slab model of the orthorhombic Pca21 ZrO<sub>2</sub> (101) surface (free-standing, 8 cation layers), polar axis c, 1×2 cell, with 1 × (F⁻ added on the positive face and O replaced by F on the negative face) per 74 Å² cell | r²SCAN on r²SCAN+rVV10 geometries (remark: not checked against measurements) | relative energy of the parent bulk polymorph, referenced to bulk monoclinic P21/c 50.0 meV per cation | difference in vacuum energy level, positively poled face minus negatively poled face -0.12 eV
freestanding Hf<sub>0.5</sub>Zr<sub>0.5</sub>O<sub>2</sub> membrane with (110) faces and 6 cation layers, derived from the tetragonal P42/nmc polymorph, indexed on a 3.6 × 3.6 × 5.2 Å cell, Hf and Zr in alternate planes, with 2 × (O replaced by NH) on each face per 26 Å² cell | r²SCAN on r²SCAN+rVV10 geometries (remark: not checked against measurements) | relative energy of the parent bulk polymorph, referenced to bulk monoclinic P21/c 114.1 meV per cation
freestanding HfO<sub>2</sub> membrane with (101) faces and 5 cation layers, derived from the tetragonal P42/nmc polymorph, indexed on a 3.6 × 3.6 × 5.2 Å cell, with 1 NH3 taken up on each face per 45 Å² cell | r²SCAN+rVV10 (remark: not checked against measurements) | relative energy of the parent bulk polymorph, referenced to bulk monoclinic P21/c 127.8 meV per cation